DFT results

When zinc-blende ZnO is calculated with PBE+D3(BJ), the ν_VRH is 0.372, the longitudinal wave velocity of the polycrystalline aggregate is 5.778 km s⁻¹, the S-wave velocity of the polycrystalline material is 2.604 km s⁻¹ and the Debye temperature ΘD from the average sound velocity is 380.6 K. Measurements on ZnO (P63mc) find a longitudinal speed of sound of 6.33 km/s. Measurements on ZnO (hexagonal, P63mc) find a Poisson's ratio of 0.358 (polycrystal, 293 K). Measurements on ZnO (wurtzite, P63mc) find a Debye temperature of 416 K (calorimetric, low-temperature limit). Measurements on ZnO (zincite, P63mc) find a transverse speed of sound of 2.95 km/s.